formula, symmetry, system, functional, remark, formation energy [eV]
monoclinic Zr4HfSe10, C2/m, "neutral selenium vacancy (V_Se) (site 1 of 5), vs. pure elements, 30 atoms/cell", DFT-LDA, doubtful: it includes the strain energy of another functional's geometry, 3.26
tetragonal Fe4Ti3Zr, P4/mmm, "neutral antisite zirconium on the titanium sublattice (Zr_Ti) (site 2 of 3), vs. pure elements, 32 atoms/cell", hybrid DFT (HSE06), doubtful: it includes the strain energy of another functional's geometry, 0.62
Sc2Se, P-3m1, "neutral Se vacancy, 27-atom cell, Se-rich", PET-OMat-S (machine-learned potential), -, 3.81
Ti4TaV3C4, R3m, "neutral C vacancy (next to 3 Ti and 3 V), 24-atom cell, from the pure elements", MS-PBEl, doubtful: it includes the strain energy of another functional's geometry, 2.32
monoclinic InPd7Sb2As2, C2/m, "neutral palladium vacancy (V_Pd) (6-fold site), vs. pure elements, 48 atoms/cell", PET-MAD-S 1.6 (machine-learned potential), -, 1.40
cubic AlLiK2H6, Fm-3m, "neutral potassium vacancy (V_K), vs. pure elements, 40 atoms/cell", rSCAN, doubtful: it includes the strain energy of another functional's geometry, 3.52
hexagonal AlZn2Sr4Si5, P-6m2, "neutral silicon vacancy (V_Si) (site 2 of 4), vs. pure elements, 36 atoms/cell", hybrid DFT (HSE06), doubtful: it includes the strain energy of another functional's geometry, -0.45
rhombohedral Al5Ga3P4As4, R3m, "neutral antisite arsenic on the gallium sublattice (As_Ga) (next to 1 As and 3 P), vs. pure elements, 48 atoms/cell", hybrid DFT (HSE06), doubtful: it includes the strain energy of another functional's geometry, 2.66
UFe8Al4, C2/m, "neutral Al-on-Fe antisite (site 1 of 2), 26-atom cell, from the pure elements", SevenNet-0 (machine-learned potential), -, -0.17
hexagonal SnAl3Ga2Ba5, P-6m2, "neutral antisite gallium on the tin sublattice (Ga_Sn), vs. pure elements, 44 atoms/cell", PET-MAD-S 1.6 (machine-learned potential), -, 1.40
triclinic NbTa3Hf2C6, P-1, "neutral antisite tantalum on the hafnium sublattice (Ta_Hf), vs. pure elements, 24 atoms/cell", r²SCAN+SOC, -, 0.99
tetragonal AlGaFe, I4mm, "neutral antisite aluminum on the iron sublattice (Al_Fe), vs. pure elements, 27 atoms/cell", r²SCAN+rVV10, "doubtful: the cell, or its vacuum, may be too small for this result", 1.40
FeCo8Ni3, P-31m, "neutral Fe-on-Ni antisite (site 1 of 2), 36-atom cell, from the pure elements", DFT (PBEsol), -, -0.12
monoclinic PdF5, C2/c, "neutral fluorine interstitial (F_i), 36-atom simulation cell, Pd-rich chemical potentials", HSE06+D3(BJ), doubtful: it includes the strain energy of another functional's geometry, 1.33
TiRuO3, R-3, "neutral C interstitial, 40-atom cell, from the pure elements", OFR2, doubtful: it includes the strain energy of another functional's geometry, 3.68
tetragonal Au4Mg5Ge, P4/mmm, "neutral magnesium vacancy (V_Mg) (site 2 of 3), vs. pure elements, 40 atoms/cell", r²SCAN+SOC, doubtful: it includes the strain energy of another functional's geometry, 1.74
La3CdAlS7, P63, "neutral Cd interstitial, 24-atom cell, from the pure elements", DFT (r2SCAN), -, 2.88
tetragonal Cr5Mo4, I4/mmm, "neutral molybdenum vacancy (V_Mo), 27-atom simulation cell, Mo-rich chemical potentials", DFT (r2SCAN), -, 3.03
cubic ZrMg2O4, Fd-3m, "neutral magnesium vacancy (V_Mg), vs. pure elements, 28 atoms/cell", MS-PBEl, doubtful: it includes the strain energy of another functional's geometry, 8.91
orthorhombic Na4KI5, Immm, "neutral antisite potassium on the sodium sublattice (K_Na) (site 1 of 2), vs. pure elements, 30 atoms/cell", hybrid DFT (HSE06), -, -0.32
trigonal NbTa4VC6, P3m1, "neutral niobium vacancy (Vac_Nb), vs. pure elements, 48 atoms/cell", MS0, doubtful: it includes the strain energy of another functional's geometry, 4.11
cubic Fe4VTa, F-43m, "neutral tantalum vacancy (Vac_Ta), vs. pure elements, 24 atoms/cell", WC, doubtful: it includes the strain energy of another functional's geometry, 3.89
orthorhombic Al6PAs5, C222, "neutral arsenic vacancy (V_As) (site 3 of 3), vs. pure elements, 48 atoms/cell", PET-OMat-S (machine-learned potential), -, 3.69
trigonal Ti4HfSe8Te2, P-3m1, "neutral interstitial hydrogen atom (H_i), vs. pure elements, 45 atoms/cell", PET-MAD-S 1.6 (machine-learned potential), doubtful: it includes the strain energy of another functional's geometry, 0.27
tetragonal Al3Ir4Hf, P4/mmm, "neutral iridium vacancy (V_Ir), vs. pure elements, 32 atoms/cell", DFT (PBEsol), -, 2.00
monoclinic GaIn6P4As3, Cm, "neutral antisite arsenic on the indium sublattice (As_In) (site 5 of 6), vs. pure elements, 42 atoms/cell", r²SCAN+D3(BJ), doubtful: it includes the strain energy of another functional's geometry, 2.14
B3N2P, C222, "neutral N-on-P antisite, 24-atom cell, from the pure elements", DFT (PBEsol), -, -2.63
CdHg7S4Se4, Pm, "neutral Hg vacancy (site 3 of 7), 32-atom cell, from the pure elements", GAM, doubtful: it includes the strain energy of another functional's geometry, 1.46
monoclinic HfGe2SiO8, Pm, "neutral silicon vacancy (V_Si), vs. pure elements, 48 atoms/cell", N12, doubtful: it includes the strain energy of another functional's geometry, 13.36
tetragonal YCaSe2F, P4/nmm, "neutral selenium vacancy (V_Se) (next to 1 Y), vs. pure elements, 30 atoms/cell", hybrid DFT (HSE06), doubtful: it includes the strain energy of another functional's geometry, 2.72
ScZrSi, P4/nmm, "neutral Zr vacancy, 24-atom cell, from the pure elements", PET-OMAD-S (machine-learned potential), -, 1.58
tetragonal SnAuPd2, P4/mmm, "neutral palladium vacancy (V_Pd) (next to 4 Au, 4 Pd and 4 Sn), vs. pure elements, 32 atoms/cell", optPBE-vdW, doubtful: it includes the strain energy of another functional's geometry, 0.65